| crystal | symmetry | functional | static dielectric constant |
|---|---|---|---|
| rhombohedral YMg$_2$Cr$_3$S$_8$ | R$\bar{3}$m | r2SCAN and HSE06 | 10.4 |
| Cu2ZnO3 | Pmmn | r2SCAN and HSE06 | 12.5 |
| orthorhombic Sr$_2$ZnHfS$_5$ | Cmc2$_1$ | r2SCAN | 21.6 |
| orthorhombic Ge(PO$_4$)F | Pnma | r2SCAN | 7.4 |